DFT results

* barium strontium tin telluride BaSr5Sn2Te8 in No. 38: HSE06 ΔH_mix relative to Ba3SnTe4 (Pmm2) and Sr3SnTe4 (Pmm2) 6.640 meV per atom